According to DD-PBE0 on HSE06 geometries, the Si–Ti complex ($\mathrm{Si_{Al}}$–$\mathrm{Ti_{Al}}$) in AlN (charge 0, spin 1, about C1 symmetry, nucleus: Si with 4 N at 1.72 to 1.79 Å, part of the defect, 3.17 Å from the atom with the most spin) has an atomic spin population (Voronoi partitioning) of 0.013 electrons.

According to DD-PBE0 on HSE06 geometries, the Ca–Cu complex ($\mathrm{Ca_{Hf}}$–$\mathrm{Cu_{i}}$) in m-HfO$_2$ (charge 0, spin 1/2, about C1 symmetry, nucleus: Cu with 4 O at 1.90 to 1.94 Å, 1 Ca at 2.52 Å and 1 Hf at 2.58 Å, part of the defect and with the most spin) has an atomic spin population (Voronoi partitioning) of 0.638 electrons.

At the PBEsol on HSE06 geometries level, the C–C complex ($\mathrm{C_{N}}$–$\mathrm{C_{N}}$) in sinoite (Si$_2$N$_2$O) (charge -1, spin 1/2, about C1 symmetry, nucleus: Si with 1 O at 1.64 Å, 2 N at 1.74 to 1.75 Å and 1 C at 1.76 Å, 4.47 Å from the atom with the most spin) shows an atomic spin population (Voronoi partitioning) of 0.021 electrons.

According to PBEsol on HSE06 geometries, the C–C complex ($\mathrm{C_{O}}$–$\mathrm{C_{O}}$) in ordered Hf$_{0.5}$Zr$_{0.5}$O$_2$ (Pc) (polar orthorhombic phase, Hf and Zr in alternate (001) planes, charge -1, spin 1/2, on the O site with 2 Hf and 2 Zr at a mean 2.19 Å and the O site with 2 Hf and 2 Zr at a mean 2.19 Å, about C1 symmetry, nucleus: Hf with 6 O at 2.04 to 2.42 Å and 1 C at 2.56 Å, 2.56 Å from the atom with the most spin) (remark: this charge is never the stable one) has an atomic spin population (Voronoi partitioning) of 0.054 electrons.

At the HSE06 hybrid DFT level, the La–vacancy complex ($\mathrm{La_{Hf}}$–$\mathrm{v_{O}}$) in HfSiO$_4$ (I4$_1$/amd) (charge 0, spin 1/2, about Cs symmetry, nucleus: La with 7 O at 2.30 to 2.46 Å, part of the defect, 3.57 Å from the atom with the most spin) (remark: this charge is never the stable one) shows an atomic spin population (Voronoi partitioning) of 0.078 electrons, a s contribution to the site's PAW-sphere spin magnetisation of 0.003 electrons, a N$_p$↑ − N$_p$↓ in the atom's PAW sphere of 0.012 electrons, an atomic d spin population ρ$_d$ (PAW sphere) of 0.011 electrons and a f-electron spin density integrated over the atomic PAW sphere of 0.003 electrons.

According to PBEsol on HSE06 geometries, Ag on Si's site next to interstitial H in diamond cubic Si (Fd-3m) (charge 0, spin 1, about C3v symmetry, nucleus: Si with 4 Si at 2.34 to 2.36 Å, 5.81 Å from the atom with the most spin, mean of 3 alike) (remark: not fully relaxed) has an atomic spin population (Voronoi partitioning) of 0.011 electrons.

According to DD-PBE0 on HSE06 geometries, Au on Zr's site in monoclinic ZrO2 (P21/c) (charge 0, spin 1/2, about C1 symmetry, nucleus: Au with 4 O at 1.94 to 2.01 Å, part of the defect, 3.03 Å from the atom with the most spin) (remark: this charge is never the stable one) has an atomic spin population (Voronoi partitioning) of 0.010 electrons.

At the r2SCAN on HSE06 geometries level, substitutional Cd ($\mathrm{Cd_{Ge}}$) in Ge (at the measured lattice, charge -1, spin 1/2, about Cs symmetry, nucleus: Cd with 4 Ge at 2.51 to 2.58 Å, part of the defect, 2.58 Å from the atom with the most spin) (remark: probably depends on the cell's size; sensitive to the k-mesh) shows an atomic spin population (Voronoi partitioning) of 0.073 electrons.

According to r2SCAN on HSE06 geometries, the N–vacancy complex ($\mathrm{N_{O}}$–$\mathrm{v_{Y}}$) in cubic Y$_2$O$_3$ (Ia$\bar{3}$) (charge 0, spin 1, on the Y site with 6 O at a mean 2.28 Å, about C1 symmetry, nucleus: Y with 5 O at 2.16 to 2.29 Å and 1 N at 2.70 Å, 2.7 Å from the atom with the most spin) has an atomic spin population (Voronoi partitioning) of 0.020 electrons.

According to PBEsol on HSE06 geometries, N on P's site next to a vacancy of P in zinc-blende InP (F-43m) (charge 0, spin 1/2, about C1 symmetry, nucleus: In with 4 P at 2.56 to 2.57 Å, 4.27 Å from the atom with the most spin) (remark: this charge is never the stable one) has an atomic spin population (Voronoi partitioning) of 0.013 electrons.

At the HSE06 hybrid DFT level, an Ir atom occupying a Ga lattice site ($\mathrm{Ir_{Ga}}$) in GaAs (charge +1, spin 1/2, about C3v symmetry, nucleus: Ga with 4 As at 2.45 to 2.46 Å, 7.97 Å from the atom with the most spin, mean of 3 alike) (remark: sensitive to the k-mesh) shows an atomic spin population (Voronoi partitioning) of 0.005 electrons, a s contribution to the site's PAW-sphere spin magnetisation of 0.001 electrons and a N$_p$↑ − N$_p$↓ in the atom's PAW sphere of 0.003 electrons.

According to DD-PBE0 on HSE06 geometries, a Cr atom occupying a La lattice site ($\mathrm{Cr_{La}}$) in A-type La$_2$O$_3$ (charge 0, spin 3/2, about Cs symmetry, nucleus: La with 7 O at 2.34 to 2.74 Å, 3.38 Å from the atom with the most spin, mean of 3 alike) has an atomic spin population (Voronoi partitioning) of 0.003 electrons.

According to DD-PBE0 on HSE06 geometries, the As–Fe complex ($\mathrm{As_{N}}$–$\mathrm{Fe_{Ga}}$) in GaN (charge -1, spin 2, about C1 symmetry, nucleus: Fe with 3 N at 1.98 to 2.08 Å and 1 As at 2.31 Å, part of the defect and with the most spin) has an atomic spin population (Voronoi partitioning) of 3.480 electrons.

According to r2SCAN on HSE06 geometries, the Ga–Sc complex ($\mathrm{Ga_{Mg}}$–$\mathrm{Sc_{Mg}}$) in MgO (charge -1, spin 1/2, about C2v symmetry, nucleus: O with 5 Mg at 2.03 to 2.13 Å and 1 Sc at 2.20 Å, 2.2 Å from the atom with the most spin, mean of 2 alike) has an atomic spin population (Voronoi partitioning) of 0.041 electrons.

According to PBEsol on HSE06 geometries, the Sn–vacancy complex ($\mathrm{Sn_{Ge}}$–$\mathrm{v_{Si}}$) in zinc-blende Si$_{0.5}$Ge$_{0.5}$ (an ordered alloy, charge +1, spin 1/2, about Cs symmetry, nucleus: Si with 4 Ge at 2.40 Å, 6.09 Å from the atom with the most spin, mean of 2 alike) (remark: sensitive to the k-mesh) has an atomic spin population (Voronoi partitioning) of 0.013 electrons.

According to r2SCAN on HSE06 geometries, interstitial H next to interstitial H in ZrSiO4 (I41/amd) (charge +1, spin 1/2, about C1 symmetry, nucleus: Zr with 8 O at 2.16 to 2.49 Å, with the most spin) (remark: this charge is never the stable one) has an atomic spin population (Voronoi partitioning) of 0.662 electrons.

According to HSE06 hybrid DFT, an Ag atom occupying a Si lattice site ($\mathrm{Ag_{Si}}$) in 4H-SiC (P6$_3$mc) (4H polytype, charge 0, spin 3/2, on the hexagonal site of Si, about C3v symmetry, nucleus: Si with 4 C at 1.88 to 1.89 Å, 6.18 Å from the atom with the most spin, mean of 3 alike) has an atomic spin population (Voronoi partitioning) of 0.004 electrons, a N$_p$↑ − N$_p$↓ in the atom's PAW sphere of 0.002 electrons and an atomic d spin population ρ$_d$ (PAW sphere) of 0.001 electrons.

According to PBEsol on HSE06 geometries, the Ga–Cu complex ($\mathrm{Ga_{Al}}$–$\mathrm{Cu_{i}}$) in α-Al$_2$O$_3$ (charge +3, spin 1, about C1 symmetry, nucleus: Cu with 6 O at 1.90 to 1.92 Å and 1 Al at 2.28 Å, part of the defect and with the most spin) has an atomic spin population (Voronoi partitioning) of 0.869 electrons.

At the r2SCAN on HSE06 geometries level, S on O's site next to a vacancy of Si in alpha-quartz SiO2 (P3221) (charge -1, spin 1/2, about C1 symmetry, nucleus: Si with 4 O at 1.58 to 1.65 Å, 3.23 Å from the atom with the most spin) (remark: this charge is never the stable one) shows an atomic spin population (Voronoi partitioning) of 0.011 electrons.

At the r2SCAN on HSE06 geometries level, the B–Mg complex ($\mathrm{B_{Si}}$–$\mathrm{Mg_{Si}}$) in beta-Si$_3$N$_4$ (P6$_3$/m) (charge -2, spin 1/2, about Cs symmetry, nucleus: Si with 4 N at 1.72 to 1.74 Å, 3.36 Å from the atom with the most spin, mean of 2 alike) shows an atomic spin population (Voronoi partitioning) of 0.000 electrons.

At the HSE06 hybrid DFT level, a Si atom occupying a P lattice site ($\mathrm{Si_{P}}$) in GaP (charge 0, spin 1/2, about Cs symmetry, nucleus: P with 4 Ga at 2.35 to 2.38 Å, 3.84 Å from the atom with the most spin) (remark: probably depends on the cell's size; sensitive to the k-mesh) shows an atomic spin population (Voronoi partitioning) of 0.028 electrons, a s contribution to the site's PAW-sphere spin magnetisation of 0.001 electrons and a N$_p$↑ − N$_p$↓ in the atom's PAW sphere of 0.018 electrons.

According to DD-PBE0 on HSE06 geometries, a Pd atom occupying a Ge lattice site ($\mathrm{Pd_{Ge}}$) in rutile GeO$_2$ (charge -1, spin 1/2, about C2h symmetry, nucleus: Pd with 6 O at 1.97 to 2.08 Å, part of the defect and with the most spin) has an atomic spin population (Voronoi partitioning) of 0.665 electrons.